Computed values

step Si2H6* + Cl* → SiH3SiH2* + HCl* on Si-terminated NbSi2(10-12) at a pre-existing Cl coverage of 9.1 per nm², 1.53 nm² cell by rev-vdW-DF2 (remark: this method missed its lab check on clean surfaces' barriers; the layer has a lower arrangement that the search missed; the barrier may be too high, as the path starts above the reactants' lowest state; the surface itself rearranges; the layer rearranges into a higher form than its reference, and a lower one may exist; the search may have missed a lower arrangement of the layer; may include a further rebuilding of the surface; it binds differently on the clean surface) → energy of the transition state less that on the clean surface, both relative to the gas 2.09 eV
Cl transfer to the surface (WOCl4* → WOCl3* + Cl*) on the Si-terminated (112) slab of tetragonal WSi2 with a preadsorbed O layer of 12.1 atoms nm⁻², 1.24 nm² cell by RPBE//rev-vdW-DF2 (remark: the barrier may be far too high, as the path may not begin at the reactant's lowest pose; the surface itself rearranges; the layer rearranges into a higher form than its reference, and a lower one may exist; may include a further rebuilding of the surface; a lower path, on which other bonds change too, may exist; it binds differently on the clean surface; the clean surface's value is doubtful) → energy of the transition state less that on the clean surface, both relative to the gas 2.75 eV
the reaction N2H4* → 2 NH2* on Mo(110) precovered with 2.9 (CH3)3CN per nm², 1.75 nm² cell by rev-vdW-DF2 (remark: this method missed its lab check on clean surfaces' barriers; the clean surface's cell may differ in width) → energy of the transition state less that on the clean surface, both relative to the gas 0.64 eV
reaction Ir(MeCp)(cod)* → Ir(cod)* + (MeCp)* on Ir(211) precovered with 5.5 H per nm², 1.82 nm² cell, cod: 1,5-cyclooctadiene by rev-vdW-DF2 (remark: this method missed its lab check on clean surfaces' barriers; it binds differently on the clean surface) → energy of the transition state less that on the clean surface, both relative to the gas 0.99 eV